compound & symmetry & case & theory & result & experiment \\
\hline
orthorhombic CsScAsO4F & Pna21 & - & HSEsol & calculated Eg (direct) 6.46 eV; density 4.20 g/cc; E_hull (compound itself excluded from the hull) -41 meV/atom & - \\
orthorhombic Co2LaAs3 & Amm2 & - & r2SCAN+rVV10 & cell volume per atom 18 Å³/atom & - \\
tetragonal BiCrMg2 & P4/nmm & - & r2SCAN+rVV10 & cell volume per atom 23 Å³/atom & - \\
monoclinic InC & C2/m & - & DFT (r2SCAN) & formation enthalpy 0.7 eV per atom & - \\
IrPtSnSiSb & P21 & no spin & r2SCAN+rVV10 & formation enthalpy -0.5 eV per atom & - \\
BaMgB8 & P4mm & - & DFT (r2SCAN) & bulk modulus 145 GPa & - \\
orthorhombic Cr2VC2 & Cmcm & - & DFT (r2SCAN) & density 6.18 g/cc; E_hull (compound itself excluded from the hull) 79 meV/atom; DOS at the Fermi level 0.60 per eV per atom & - \\
orthorhombic VInO4 & Cmcm & - & DFT (r2SCAN) & density 4.69 g/cc; E_hull (compound itself excluded from the hull) -44 meV/atom; cohesive energy (E_coh) 5.35 eV per atom & VInO4 (phase not stated): density 4.61 g/cm³ (crystalline phase) \\